DFT results

rev-vdW-DF2 run on H2(ads) on Rh(211) at a preadsorbed hfac coverage of 2.2 nm⁻², 1.78 nm² cell, hfac: hexafluoroacetylacetonate (remark: this method missed its lab check on clean surfaces; it may split as it lands; the search may have missed a lower arrangement of the layer; the clean surface's cell may differ in width) finished: ΔΔE_ads vs. clean surface (positive = weaker binding) = 0.26 eV
RPBE on r2SCAN geometries run on RhAl [Pm-3m], vacancy-mediated Na diffusion, replacing rhodium, with a rhodium-site vacancy as its partner (remark: not checked against measurements; an upper bound; activation energies built on it missed their lab check) finished: migration barrier in all three dimensions = 3.14 eV, highest saddle-point energy for solute jumps, relative to the most stable solute–vacancy pair = 1.44 eV
r2SCAN+rVV10 run on one H2S molecule on free-standing graphene with a hexagonal pore made by removing one C6 ring, physisorbed (remark: the molecule can also react with the sheet) finished: center-of-mass height h_COM measured from the sheet midplane = 2.32 Å, in-plane distance from the molecule's centre of mass to the defect centre = 0.08 Å, angle between the line from the molecule's S to the mean of its H and the normal that points away from the sheet = 176 degrees, atoms-in-molecules (AIM) net charge of the molecule = 0.00 e, distance between the closest pair of molecule H and sheet C atoms = 2.41 Å, longest S-H bond length in the molecule = 1.347 Å
PBE0-D3(BJ) on r2SCAN+rVV10 geometries run on amorphous Si52N56H16 (a model of Si-rich SiN:H at 13 at.% H concentration), reaction Si-Si + HCl → Si-Cl + H-Si of one molecule with one Si-Si bond, via the lowest-energy TS located among the bonds studied (remark: barely checked against measurements; the glass is a bond-switching model; probably about 0.2 eV too low, to judge by coupled cluster on molecules; the molecule may have easier ways to react; the attacked bond doesn't fully break; a higher saddle may lie on the way) finished: Ea (from the molecule's lowest state next to the bond) = 1.28 eV